First-principles data

Within r2SCAN, Bi1 Co2 F9 (P321) is found to have a total magnetic moment per atom of 0.67 μB per atom. Ba1 Cr2 Ga1 O8 (P-3) (FM) was studied in r2SCAN, where its total magnetic moment per atom equals 0.08 μB per atom. Within PBEsol, magnesioferrite (MgFe2O4) (remark: not the ground state; doubtful) is found to have a total magnetic moment per atom of 1.21 μB per atom. Experiment gives it a saturation moment per atom of 0.157 μB (spinel, extrapolated to 0 K). Within r2SCAN+SOC, B2 TiCo (Pm-3m) is found to have a total magnetic moment per atom of 0.45 μB per atom. Al2 Ca2 In1 S8 V1 (P-42m) was studied in r2SCAN, where its total magnetic moment per atom equals 0.14 μB per atom. Dy1 O2 Rb1 (R-3m) was studied in OFR2, where its total magnetic moment per atom equals 1.25 μB per atom. Within WC, GdTlSe2 (R-3m) is found to have a total magnetic moment per atom of 1.75 μB per atom. Cr1 Ni4 Se8 (F-43m) was studied in HSE06 (remark: not the ground state), where its total magnetic moment per atom equals 0.46 μB per atom. Within HSE06+D3(BJ), Se8 Sn1 V2 Zr1 (P2/m) (1 GPa) is found to have a total magnetic moment per atom of 0.17 μB per atom. Within r2SCAN, Fe1 In3 Pt12 (P4/mmm) is found to have a total magnetic moment per atom of 0.32 μB per atom. Al1 Pd1 U1 (P-62m) was studied in optB88-vdW+SOC, where its total magnetic moment per atom equals 0.61 μB per atom. Fe6 Ga1 In1 (P4/mmm) was studied in r2SCAN, where its total magnetic moment per atom equals 1.88 μB per atom. Within PBEsol, Cs2 F6 Fe1 (P-3m1) (AFM stacking of FM (0001) layers) is found to have a total magnetic moment per atom of 0.11 μB per atom. Fe4 Re1 Y1 (F-43m) was studied in BEEF-vdW, where its total magnetic moment per atom equals 1.49 μB per atom. Na3MoO4 (I-42m) was studied in LDA, where its total magnetic moment per atom equals 0.12 μB per atom. Ag1 Co4 Ru5 (P4/mmm) was studied in PBEsol+SOC (remark: doubtful), where its total magnetic moment per atom equals 0.32 μB per atom.